Calculated properties

* ZnAgMgCa in F-43m, #216: r2SCAN absorption of a small sphere in water (400 to 700 nm) 40 μm²/μm³, absorption of a small sphere in water (700 to 1350 nm) 1.7 μm²/μm³
* Rh6TiSc in P4/mmm, #123: r2SCAN absorption of a small sphere in water (400 to 700 nm) 11 μm²/μm³, absorption of a small sphere in water (700 to 1350 nm) 2.6 μm²/μm³
* BaZn2 in C2/c: r2SCAN absorption of a small sphere in water (400 to 700 nm) 17 μm²/μm³, absorption of a small sphere in water (700 to 1350 nm) 7.0 μm²/μm³
* Al6ScY2 in P6/mmm, #191: r2SCAN absorption of a small sphere in water (400 to 700 nm) 12 μm²/μm³, absorption of a small sphere in water (700 to 1350 nm) 5.1 μm²/μm³
* Y5Sb4S in Immm, #71: r2SCAN+rVV10 absorption of a small sphere in water (400 to 700 nm) 12 μm²/μm³, absorption of a small sphere in water (700 to 1350 nm) 5.3 μm²/μm³
* In2Zn2Ag4Mg3 in P-3m1, #164: r2SCAN absorption of a small sphere in water (400 to 700 nm) 9.5 μm²/μm³, absorption of a small sphere in water (700 to 1350 nm) 3.9 μm²/μm³
* Mg3In2Sn3 in C2: r2SCAN absorption of a small sphere in water (400 to 700 nm) 6.6 μm²/μm³, absorption of a small sphere in water (700 to 1350 nm) 1.8 μm²/μm³
* In3Au8Ca in R3m, #160: r2SCAN absorption of a small sphere in water (400 to 700 nm) 19 μm²/μm³, absorption of a small sphere in water (700 to 1350 nm) 4.2 μm²/μm³